According to HSE06, a Mg–Zn defect pair (Mg_Al–Zn_Al) in alpha-aluminium oxide (space group R-3c) (charge 0, spin 1, about C1 symmetry, nucleus: O with 2 Al at 1.84 to 1.93 Å, 1 Mg at 1.99 Å and 1 Zn at 2.24 Å, with the most spin) has a ¹⁷O HFC principal value Aii (lowest in magnitude) of 33.9 MHz, a ¹⁷O A-tensor eigenvalue of intermediate magnitude of 34.2 MHz, an oxygen-17 hyperfine interaction tensor eigenvalue farthest from zero of -125 MHz and a core spin-polarisation contribution to A_iso(¹⁷O) of 44.2 MHz.

According to HSE06, a Sr–vacancy defect pair (Sr_Hf–Vac_O) in monoclinic hafnium dioxide (charge -1, spin 1/2, on the O site with 3 Hf at a mean 2.08 Å, about C1 symmetry, nucleus: O with 4 Hf at 2.17 to 2.28 Å, 2.18 Å from the atom with the most spin) has a ¹⁷O HFC principal value Aii (lowest in magnitude) of -17.2 MHz, a ¹⁷O A-tensor eigenvalue of intermediate magnitude of -17.6 MHz, an oxygen-17 hyperfine interaction tensor eigenvalue farthest from zero of -34.7 MHz and a core spin-polarisation contribution to A_iso(¹⁷O) of 3.69 MHz.